compound & space group & method & calculated E$_{g}$ (with SOC) [eV] \\
\hline
ordered W$_{0.5}$Mo$_{0.5}$O$_{2}$ & P$\bar{1}$ & r²SCAN & 0.00 \\